We ran DD-RSH-CAM on Na24Er7GaBr48 in P-1 (remark: 4f levels left out) and found that its calculated energy gap is 5.74 eV.